{"formula": "trigonal ordered Ge0.25Si0.75", "sg": "P3m1, no. 156", "xc": "Tersoff (force field)", "lowest zone-center optical phonon frequency (negative if imaginary) [cm⁻¹]": 144.3}